{"formula": "Al2In3N2P3", "sg": "#160", "case": "+2.4% uniaxial strain along [1-100], other dimensions held", "xc": "DFT (r2SCAN)", "remark": "without LO-TO splitting", "highest phonon wavenumber at q = 0 (without LO–TO splitting) [cm⁻¹]": 697}
{"formula": "ordered ScTaSn0.75Ge0.25", "sg": "#107", "xc": "DFT (r2SCAN)", "electronic density of states near the Fermi level (within about 0.4 eV) [states/eV per atom]": 0.703}